DFT results

rev-vdW-DF2 run on oxygen interstitial in the subsurface region of ZrSi₂(021) (Si-terminated), axes c < a < b, the most weakly bound atom of an adsorbed layer of 9.8 O atoms/nm² (6 per cell), with the others left on the surface, most stable site up to 2.58 Å deep (remark: metastable, as a structure with a displaced host atom lies lower) finished: largest shift in a host atom's position caused by all oxygen atoms in the cell = 1.37 angstrom, lattice distortion energy of the host per cell, induced by all O atoms together = 3.31 eV